First-principles data

We ran r2SCAN on rhombohedral AmB2HfO6 (R-3c) and found that its VBM offset between the two spin channels is 4.51 eV and its onset of opposite-spin states above the bottom of the conduction band is 0.22 eV.
When trigonal CoNiO6Pu (P-31c) is calculated with r2SCAN+U, the VBM offset between the two spin channels is 0.48 eV and the onset of opposite-spin states above the bottom of the conduction band is 0.37 eV.
We ran r2SCAN+U on tetragonal F6LiNiZn (P4_2nm) and found that its VBM offset between the two spin channels is 0.50 eV and its onset of opposite-spin states above the bottom of the conduction band is 1.74 eV.
When monoclinic S8TlV5 (Cm) is calculated with r2SCAN, the VBM offset between the two spin channels is 0.11 eV and the onset of opposite-spin states above the bottom of the conduction band is 0.14 eV.